1. Ag$_2$Zn$_4$Zr$_3$ in No. 164: r²SCAN absorption of a small sphere in water (400 to 700 nm) 14 μm²/μm³, absorption of a small sphere in water (700 to 1350 nm) 4.7 μm²/μm³